Calculated properties

Crystal	Space group	System	Theory	Remark	ΔE<sub>sub</sub> [eV]
PdCuAl<sub>2</sub>	Fm-3m	gold dopant on a palladium site, 1 of 8 replaced	rMS-RPBEl	doubtful: it includes the strain energy of another functional's geometry	1.18